Simulation summary

According to r2SCAN+rVV10, As1 B2 Ga2 N3 in P3m1 (at 4 GPa) has a DOS near EF (about ±0.2 eV) of 0.222 states/eV per atom.
At the rSCAN level, CFN in Imm2 shows a calculated energy band gap of 6.3 eV.
According to HSE, Ba2 O5 Sc2 in P4/mmm (remark: doubtful) has a harmonic average of the effective mass of holes over crystal directions of 1.155 m0.
At the optB88-vdW level, Lu2Pt2In in P4/mbm (remark: doubtful) shows a DOS near EF (about ±0.2 eV) of 0.488 states/eV per atom.
According to PET-OMat-S (machine-learned potential), Al2 Au3 Ga1 Zn3 Zr3 in P-1 has a lowest q = 0 optical phonon frequency ν_opt (minus sign if imaginary) of 45.39 1/cm.
According to PET-OMat-S (machine-learned potential), Bi2 La2 Ni1 Pd1 in P-6m2 has a lowest q = 0 optical phonon frequency ν_opt (minus sign if imaginary) of -49.43 1/cm.
According to r²SCAN, TaNb2Mo3 in P2/m has a V/N of 17 Å3/atom.
According to mBEEF, ordered Sr2.5Ca0.5Cd2 in P4/mmm has a calculated energy band gap of 0.0 eV.
According to r²SCAN, B6 Ga2 N5 P3 in P3m1 has a me* of 0.39 m0.
At the HSE06+D3 level, ordered Ga0.875Al0.125S in P3m1 shows a lattice constant a of 3.578 Å, a unit cell dimension c of 31.77 Å, a density ρ of 3.637 g/cc, an average nearest-neighbor distance of 2.324 Å, a smallest first-neighbour distance of aluminum of 2.306 Å and a maximum first-shell bond length around aluminum of 2.505 Å.
At the vdW-DF-cx level, Mg6 O8 Pb1 in Fm-3m shows a G_Hill of 86.37 GPa, a Young's modulus (Voigt–Reuss–Hill average) of 209.0 GPa, a C11 of 207.6 GPa, a C12 of 76.44 GPa and a C44 of 103.9 GPa.
According to RPA@PBEsol, Ga1 Ni3 in Fm-3m (remark: doubtful: it includes the strain energy of another functional's geometry) has a formation energy from the elements of -0.3 eV per atom.